compound, space group, system, method, remark, result
α-quartz SiO2, P3221, "interstitial H next to interstitial H, charge -1, spin 1/2, about C2 symmetry, nucleus: Si with 2 H at 1.63 Å and 4 O at 1.68 to 1.73 Å, 1.63 Å from the atom with the most spin", PBEsol on HSE06 geometries, this charge is never the stable one, atomic spin population (Voronoi partitioning) 0.053 electrons
amorphous InGaZnO4 generated with a cooling rate of 270 K/ps, -, "O atom (bonded to 1 Ga and 3 Zn; 3.29 Å from the defect) at interstitial H (charge -1; as a hydroxyl; nearest metals Ga at 2.2 Å, Ga at 2.3 Å, Ga at 2.6 Å, Zn at 2.7 Å and Ga at 2.8 Å)", r2SCAN, "such values missed their lab check; a learned potential made the glass; metals trap two of the electrons, and in HSE06 such forms are almost never as stable as charge +1; includes a lasting rearrangement of the glass", C_Q (e²qQ/h) of ¹⁷O 2.61 MHz; asymmetry parameter of the nuclear quadrupole interaction 0.45